Task: estimate the scalar-relativistic r²SCAN result for a homonuclear pair of neutral calcium atoms in isolation (lowest electronic state found, relative to the separated-atom limit) (remark: not checked against measurements).
Answer: energy relative to the separated atoms at R = 1.1 Å 64.40 eV, energy relative to the separated atoms at R = 1.2 Å 45.24 eV, energy relative to the separated atoms at R = 1.3 Å 32.04 eV, energy relative to the separated atoms at R = 1.4 Å 22.81 eV, energy relative to the separated atoms at R = 1.5 Å 16.32 eV and energy relative to the separated atoms at R = 1.6 Å 11.76 eV

Q: What does GGA-PBEsol give for the band of the Si-H stretch of SiH bonded to three Si (one mode per cell) at the reacting site after the step Si2H6(g) → Si2H5* + H* (at the two atoms of one dimer (bare Si and bare Si)) on Si(001)-(2×1) surface terminated with hydrogen except at the reaction site (in-plane cell area of 2.4 nm²) (remark: the product may have lower forms)?
A: The average length of the bonds undergoing the stretching vibration is 1.507 angstrom.